With r2SCAN+rVV10, we obtain for a free-standing ZrO2 slab (parent phase: monoclinic P21/c, orientation: (-111), cation layers: 6) (with 2 H2O taken up on each face, doped with 1 Ge for Zr per 44 Å² cell, dopants in the outermost cation layer) (remark: not checked against measurements) a mean CN_eff(Ge) of 4.9, an average Ge–ligand distance in the first coordination shell of 1.843 Å, a mean Ge Bader charge of 2.50 e and an average change in bond vectors far from the dopants of 0.02 Å.